Calculations on the reaction O-H* + Mo(PhEt)2 → O-Mo(PhEt)(PhEt·H)* (Mo(PhEt)2 = bis(ethylbenzene)molybdenum) at a full inhibitor layer of bis(dimethylamino)dimethylsilane (bound by SiMe2(NMe2)2 + H* → SiC4H12N* + C2H7N; 2.1 per nm²) on amorphous SiO2 with 4.1 OH per nm² (1.45 nm² cell, gas at 10 Pa) with transition-state theory on ωB97M-V//r2SCAN+rVV10 (remark: not checked against measurements; one patch of a glass that a learned potential made; the slab has a lower form; with estimated vibrations) yield a decadic logarithm of the rate coefficient in s⁻¹ for reaction out of the adsorbed state at 250 °C of -12.3.

Calculations on the reaction [CHO2]* + Ru(tmm)(CO)3 → [CHO2]Ru(tmm)(CO)2* + CO (Ru(tmm)(CO)3 = tricarbonyl(trimethylenemethane)ruthenium) at a full inhibitor layer of HCOOH (bound by HCOOH + NH2* → CHO2* + NH3; 4.3 per nm²) on amorphous Si3N4 with 4.3 NH2 and 4.3 NH per nm² (1.16 nm² cell, gas at 10 Pa) with transition-state theory on ωB97M-V//r2SCAN+rVV10 (remark: not checked against measurements; an unconfirmed saddle; its edge-sharing tetrahedra may be unusually reactive; one patch of a glass that a learned potential made; the slab has a lower form; with estimated vibrations) yield a decadic logarithm of the rate coefficient in s⁻¹ for reaction out of the adsorbed state at 250 °C of -3.2.